Computed values

formula	case	functional	remark	bond distance R(W–H) [angstrom]	shortest W–W bond [angstrom]	longest W–W bond [angstrom]
bare W(110)	surface W atom (bonded to H and 10 W; level with the adsorbate-free surface's top heavy atom; one of 2 alike) beside the adsorbed product of the step N2H4 → NHNH2* + H* (N2H4 dissociates at a bond to H), coverage 0.88 per nm²	r2SCAN+rVV10	the product may have lower forms	2.04	2.68	3.15